[r2SCAN+rVV10] silicon (110) passivated with hydrogen except at the sites involved, reaction PH2* + H* → PH* + H2(g) (elimination from an adsorbed fragment; the group's H leaves with the other site's H) at two bonded surface atoms (Ge-PH2 and Ge-H), computational cell spanning 1.25 nm^2: H–H separation in the transition state (bond formed in the reaction) = 0.78 Å, TS bond length of the scissile P-H bond = 2.35 Å, TS bond length of the scissile Ge-H bond = 2.38 Å, lower limit of the transition-state imaginary vibrational frequency = 278 cm⁻¹
[r2SCAN+rVV10] otherwise clean InN(101̄0) surface, reaction H* + H* → H2(g) (recombinative desorption) at two bonded surface atoms (In-H and N-H), 1.61 nm² simulation cell: d(H–H) at the TS (bond formed) = 0.91 Å, TS bond length of the In–H bond that is cleaved = 2.18 Å, TS bond length of the N–H bond that is cleaved = 1.55 Å, lower limit of the transition-state imaginary frequency = 1105 cm⁻¹
[r2SCAN+rVV10] otherwise bare GaAs (110) face strained +1.5% parallel to the surface, reaction H* + H* → H2(g) (recombinative desorption) at two bonded surface atoms (Ga-H and As-H), 1.39 nm² simulation cell: d(H–H) at the TS (bond formed) = 1.15 Å, TS bond length of the Ga–H bond that is cleaved = 1.67 Å, TS bond length of the As–H bond that is cleaved = 1.82 Å, lower limit of the transition-state imaginary frequency = 1089 cm⁻¹